Calculated properties

spiroffite-type Co2Te3O8 (111) surface
functional: r2SCAN
adsorption energy of whole NH3 in the try's functional: -1.13 eV